Computed values

| Crystal | Space group | System | Method | Remark | Result |
|---|---|---|---|---|---|
| Y7Mn8SbTe8O48 | P-1 | element: Sb | harmonic phonons (r²SCAN+U, with PBEsol+U's Born charges) | - | single-axis r.m.s. atomic displacement √⟨u²⟩ of Sb at T = 0 K (r2SCAN with Hubbard U) 0.0416 Å; single-axis r.m.s. atomic displacement √⟨u²⟩ of Sb at T = 298 K (r2SCAN with Hubbard U) 0.103 Å |
| Zr6CoGa2 | P-62m | (11-21) surface | r2SCAN | - | specific surface energy 1.75 J m⁻² |
| BiPtS | P213 | (2 0 1) facet | r2SCAN | - | electron work function 4.66 eV |
| Ag16Hg7RhGe8S32 | P1 | - | r2SCAN | - | E_form -0.29 eV atom⁻¹ |
| Ba2Ni2Ga | P-3m1 | - | r²SCAN+rVV10 | the magnetic order is undecided | magnetization M 0.13 μB/atom |
| NiAs-type ScTe | P63/mmc | - | r2SCAN | - | surface energy γ of the lowest-energy face in its most stable termination 0.44 J m⁻²; Φ (lowest-energy face, lowest-energy termination) 3.81 eV |
| BaSbTe3 | P212121 | - | r²SCAN+rVV10 | - | ρ 6.00 g/cc; formation energy with respect to competing phases -21 meV atom⁻¹; cohesive energy per atom 3.44 eV atom⁻¹ |
| Pb2Bi2Se5 | P-3m1 | - | HSE06 | - | calculated lowest direct bandgap 0.74 eV; calculated band-gap energy (incl. SOC) 0.00 eV |